{"compound": "stannite SnCdCu2Te4", "system": "Fe-on-Cd substitution (Fe_Cd), 1-in-4 replacement", "method": "r2SCANh", "theoretical widest band gap in the vicinity of the Fermi level [eV]": 0.419, "theoretical highest occupied to lowest unoccupied eigenvalue gap [eV]": 0.419, "net magnetic moment of the simulation cell (spin only) [μB]": 4, "maximum local spin moment [μB]": 3.502}
{"compound": "hexagonal Sn2RhHf6", "space_group": "P-62m", "system": "neutral Hf antisite on the Sn site (Hf_Sn), 27-atom supercell", "method": "r2SCAN", "DOS within ~0.4 eV of EF [states/eV per atom]": 0.773}